Calculated properties

At the HSE06@PBE level, ordered K0.5Li0.5Ta0.5Nb0.5O3 (C2, No. 5) shows a theoretical Eg (direct) of 5.800 eV.
At the PBE+D3(BJ) level, ordered W0.25Mo0.75S1.25Se0.75 (Cm, No. 8) (biaxially strained by +1.6% in the (100) plane) shows a length of lattice vector a of 25.19 angstrom, a b of 3.249 angstrom, a cell parameter along the c axis of 5.624 angstrom, a theoretical density of 6.431 g/cm³, an average nearest-neighbor distance ⟨dNN⟩ of 2.442 angstrom and a shortest center-to-vertex distance in the W coordination polyhedron of 2.407 angstrom.